We ran PBEsol+SOC on MgHgBi (space group No. 216) and found that its lowest optical phonon at the zone centre (negative if imaginary) is 83.38 cm⁻¹.
When AlN (space group No. 194) (uniaxial ε_[11-20] = +1.5%, ε⊥ = 0) is calculated with PBEsol+D3, the lowest optical phonon at the zone centre (negative if imaginary) is 180.9 cm⁻¹.
We ran PBEsol on TaSn (space group No. 194) and found that its lowest optical phonon at the zone centre (negative if imaginary) is -53.00 cm⁻¹.
We ran MACE-MPA-0 (machine-learned potential) on Nb3CO2 (space group No. 164) and found that its lowest optical phonon at the zone centre (negative if imaginary) is -33.43 cm⁻¹.
When Hg8SSe3Te4 (space group C2/m) is calculated with PET-MAD-S 1.6 (machine-learned potential), the lowest optical phonon at the zone centre (negative if imaginary) is -71.90 cm⁻¹.
When Sc3YN (space group No. 221) is calculated with PET-OMat-S (machine-learned potential), the lowest optical phonon at the zone centre (negative if imaginary) is 155.2 cm⁻¹.
We ran MACE-MPA-0 (machine-learned potential) on Zr2TiSiO8 (space group No. 119) and found that its lowest optical phonon at the zone centre (negative if imaginary) is 125.3 cm⁻¹.
We ran Stillinger-Weber (force field) on Hg4SSeTe2 (space group Pm) and found that its lowest optical phonon at the zone centre (negative if imaginary) is 37.36 cm⁻¹.
We ran PBEsol on ZnGeN2 (space group No. 160) (constrained to the ZnSiN2 lattice) and found that its lowest optical phonon at the zone centre (negative if imaginary) is 107.2 cm⁻¹.
When Li8TaO6 (space group R-3) is calculated with PET-OMat-S (machine-learned potential), the lowest optical phonon at the zone centre (negative if imaginary) is 182.6 cm⁻¹.
When rutile NiF2 (space group P42/mnm) is calculated with PBE (remark: not the ground state; doubtful), the lowest optical phonon at the zone centre (negative if imaginary) is 50.74 cm⁻¹.
We ran MACE-MPA-0 (machine-learned potential) on RuNiAl2 (space group No. 123) and found that its lowest optical phonon at the zone centre (negative if imaginary) is 151.0 cm⁻¹.
When ordered In0.25Al0.75P0.5As0.5 (space group No. 6) is calculated with PBE, the lowest optical phonon at the zone centre (negative if imaginary) is 50.51 cm⁻¹.
We ran MACE-MPA-0 (machine-learned potential) on ordered PbHf0.5Zr0.5O3 (space group No. 107) and found that its lowest optical phonon at the zone centre (negative if imaginary) is -65.80 cm⁻¹.
We ran PET-MAD-S 1.6 (machine-learned potential) on In2NAs (space group R3m) and found that its lowest optical phonon at the zone centre (negative if imaginary) is 61.21 cm⁻¹.
When LaScAl2O6 (space group No. 155) is calculated with PBE, the lowest optical phonon at the zone centre (negative if imaginary) is -200.9 cm⁻¹, the mean electronic relative permittivity is 4.689, the long-wavelength refractive index (mean over directions) is 2.165 and the birefringence (extraordinary less ordinary index) is -0.046.
When Ga4PAs2Sb (space group Pm) is calculated with GFN1-xTB (tight binding), the lowest optical phonon at the zone centre (negative if imaginary) is 30.38 cm⁻¹.
When an atomically thin sheet of Cd2AsCl is calculated with PBE (remark: doubtful: the k-mesh, or the interpolation on it, may be too coarse), the lowest optical phonon at the zone centre (negative if imaginary) is 35.49 cm⁻¹.
When SnMoS4 (space group No. 187) (uniaxial strain ε = +4.5% along [0001]) is calculated with LDA, the lowest optical phonon at the zone centre (negative if imaginary) is -26.80 cm⁻¹.
When Ga4Al2P3As3 (space group No. 6) is calculated with PBEsol, the lowest optical phonon at the zone centre (negative if imaginary) is 61.80 cm⁻¹.
We ran LDA on Li2AgAl (space group No. 225) and found that its lowest optical phonon at the zone centre (negative if imaginary) is 145.1 cm⁻¹.
When Ni3Sb (space group P63/mmc) (+0.5% biaxial strain in the (0001) plane) is calculated with PBEsol, the lowest optical phonon at the zone centre (negative if imaginary) is 101.5 cm⁻¹.
We ran PBEsol on wurtzite InN (space group P63mc) (at 4.5 GPa) and found that its lowest optical phonon at the zone centre (negative if imaginary) is 81.23 cm⁻¹.
We ran PBE on CaF2 (space group Fm-3m) and found that its lowest optical phonon at the zone centre (negative if imaginary) is 233.6 cm⁻¹.